| Crystal | Symmetry | Case | Theory | Result |
|---|---|---|---|---|
| InScSi2O7 | C2 | N substitutional on O (site 3 of 4), 1 in 21 | PBEsol0 | calculated HOMO-LUMO gap 3.421 eV; net magnetic moment of the simulation cell (spin only) 1 Bohr magnetons; maximum atom-resolved spin moment 0.561 Bohr magnetons |
| GaIn5As5Sb | P3m1 | neutral Ga vacancy, 48-atom cell | HSE06+D3(BJ)-ATM | calculated HOMO-LUMO gap 0.000 eV |